Within r²SCAN+rVV10, an orthorhombic Bi2TeO5 (100)/cubic germanium (100) junction is found to have a work of separation (WoS) of 0.764 J/m², a shortest interatomic distance across the interface of 1.93 Å and a dipole-induced potential shift at the interface of -1.59 eV.